| Crystal | Space group | Method | Result |
|---|---|---|---|
| Fe5 Ga1 Sn2 | Cmmm | PBEsol+DMFT | largest lasting moment of a d shell in the paramagnet 2.162 μB; largest instantaneous moment of a d shell 2.489 μB |
| Al2 Cu4 Ru1 | I4mm | DFT-HSE06 | calculated band gap 0.0 eV |